{"compound": "reaction MoCp(CO)(NO)* → Mo(CO)(NO)* + (Cp)* on Mo(321)", "method": "harmonic transition-state theory on rev-vdW-DF2", "remark": "this method missed its lab check on barriers; the barrier may be too low, as DFT didn't follow the whole path; the saddle is mainly another motion than the bond's breaking", "base-10 logarithm of the forward reaction rate constant in s⁻¹ at 200 °C": 11.9, "base-10 logarithm of the forward reaction rate constant in s⁻¹ at 300 °C": 12.1, "base-10 logarithm of the forward reaction rate constant in s⁻¹ at 400 °C": 12.2, "log10 of the reverse reaction rate per site in s⁻¹ at unit coverages and 300 °C": 6.4}
{"compound": "reaction N2H4* → 2 NH2* on Ru(0001) precovered with 0.6 cymene per nm²", "system": "1.59 nm² cell, cymene: p-cymene", "method": "harmonic transition-state theory on optB88-vdW//rev-vdW-DF2", "remark": "the same calculation in rev-vdW-DF2 missed its lab check on clean surfaces' barriers", "base-10 logarithm of the forward reaction rate constant in s⁻¹ at 200 °C": 11.2, "base-10 logarithm of the forward reaction rate constant in s⁻¹ at 300 °C": 11.6, "base-10 logarithm of the forward reaction rate constant in s⁻¹ at 400 °C": 11.8, "log10 of the reverse reaction rate per site in s⁻¹ at unit coverages and 300 °C": -5.0}